Crystal	Symmetry	Case	Functional	Remark	Hole mass (harmonic mean over directions) [m_e]
rhombohedral H12O9TeZn	R3, rhombohedral	at 3 GPa	DFT (r2SCAN)	doubtful	3.189